Calculated properties

[r²SCAN on r²SCAN+rVV10 geometries] freestanding (111)-oriented film of cubic HfO2 (P-43m, 5 cation layers thick), H2O uptake: 4 per 44 Å² per face (remark: not checked against measurements): ΔE_bulk of the parent phase relative to the m-phase (P21/c) = 176.4 meV per cation